DFT results

* MoWTe4, two-dimensional crystal, uniaxially strained by +2% along a shortest lattice vector: DFT-PBEsol lattice parameter along the a axis 3.491 Å, lattice parameter b 6.229 Å, average distance from each atom to its closest neighbor 2.729 Å, vertical distance between the top and bottom atoms 4.122 Å, minimum first-shell distance around W 2.694 Å, maximum distance from W to its first-shell neighbors 2.840 Å
* Ti2PbSrO6 (P4/mmm), fixed SrPbSn2O6 cell: DFT-PBEsol calculated energy band gap 1.5 eV; vs experimental value: Pb0.5Sr0.5TiO3 (alloy): optical gap = 3.55 eV (film)
* Zn2GaIn3O8 (R-3m): DFT-PBEsol K_0 155 GPa
* Te3MoO12 (P4), fixed W3MoO12 cell: DFT-PBEsol calculated lowest direct bandgap 0.487 eV